DFT results

At the HSE06-D3(BJ)//r2SCAN+rVV10 level, the reaction Mo(CO)6 → Mo(CO)5* + CO at a full inhibitor layer of (dimethylamino)trimethylsilane (bound by SiMe3(NMe2) + H* → SiC3H9* + C2H7N; 2.7 per nm²), less one molecule per cell, on amorphous Al2O3 with 7.2 OH per nm² (1.11 nm² cell) (remark: not checked against measurements; one patch of a glass that a learned potential made; the slab has a lower form) shows a transition-state energy referenced to the reactants at infinite separation of 0.54 eV, an activation barrier relative to the adsorbed state of 1.29 eV, a reaction energy with the products still adsorbed, referenced to the separated reactants of -0.31 eV and an overall reaction energy, separated reactants to separated products of 0.02 eV.
At the r2SCAN+rVV10 level, one H2O molecule in fluorosilicate glass (SiOF) with 7% F (modelled as Si36F8O68) (at one cell's bottleneck, in a ring of 8 Si and 8 O atoms, centred 2.32 Å from the nearest atom of the undisturbed glass, closest contact H to O 1.85 Å) (remark: not checked against measurements; the glass is a bond-switching model) shows a permeation barrier (highest point on the lowest-barrier path through the glass, relative to the free gas) of -0.15 eV, a migration barrier from the lowest-energy site to the highest saddle point on the most favorable path through the glass of 0.39 eV and a change in the permeation barrier due to zero-point motion of 0.09 eV.
At the HSE06 ΔSCF on r2SCAN geometries level, a H–O defect pair (Hᵢ–Oᵢ) in indium gallium zinc oxide (InGaZnO₄) in P2/m, no. 10 (Ga and Zn ordered in rows, charge +1, on the O site with 1 Ga at 1.94 Å and 3 In at 2.21 to 2.23 Å, atom: Ga with 5 O at 1.86 to 2.11 Å, 2.4 Å from the defect) (remark: such values missed their lab check, which had only other elements) shows a Ga 2p binding energy shift with respect to the pristine bulk of 0.64 eV.
According to RPBE//rev-vdW-DF2, SiClF₂_ads → SiClF_ads + F_ads on silicon-terminated CoSi₂(111) has a barrier height from the adsorbed reactant to the transition state of 0.60 eV.